First-principles data

Ir2Rh3Cr4 [No. 12] was studied in r2SCAN, where its number of 3d electrons per chromium atom in filled states equals 4.9, its Cr 3d-band center vs. EF (occupied states) equals -2.03 eV, its number of 4d electrons per rhodium atom in filled states equals 8.2, its Rh 4d-band center vs. EF (occupied states) equals -2.97 eV, its number of 5d electrons per iridium atom in filled states equals 7.9 and its Ir 5d-band center vs. EF (occupied states) equals -3.25 eV.